Computed values

Ni₂VSb [Fm3̄m, No. 225], keeping the Ni₂MnSb lattice / WC / net magnetization 0.40 μB/atom
CoCrNiO₄ [Imma, No. 74] / DFT-r2SCAN / net magnetization 0.14 μB/atom
MnZn₂SiO₅ [P4/nmm, No. 129] / DFT-r2SCAN / net magnetization 0.56 μB/atom
K2LaV2O7 [P21/m] / DFT-r2SCAN / net magnetization 0.08 μB/atom
Sr₂RuFeO₆ [P4/mmm, No. 123] / revPBE+U / net magnetization 0.78 μB/atom
Eu₃PtPd₆B₂ [R3̄m, No. 166] / PBE+U / net magnetization 1.76 μB/atom
NaLa₄VO₈ [Cmmm, No. 65] / PBE+U / net magnetization 0.00 μB/atom
ZnMn₂Se₄ [Fd3̄m, No. 227] / WC / net magnetization 1.14 μB/atom
MnRh₂O₄ [Fd3̄m, No. 227] / PBE0 / net magnetization 0.00 μB/atom
YFe₆Ga₂Ge₄ [Cmcm, No. 63] / DFT-PBE / net magnetization 0.74 μB/atom
Sr₂RuPbO₆ [I4/m, No. 87] / DFT-PBE / net magnetization 0.23 μB/atom
Sb2TiAlO6 [Pmm2] / DFT-r2SCAN / net magnetization 0.08 μB/atom
MnPdGa [P6̄2m, No. 189] / DFT-PBE / net magnetization 1.28 μB/atom
VS2, sheet / RPBE / net magnetization 0.33 μB/atom
WCo₃PtNi₃ [P4̄m2, No. 115] / TPSS / net magnetization 0.42 μB/atom
CsFeMo2O8 [P-3m1] / DFT-r2SCAN / net magnetization 0.42 μB/atom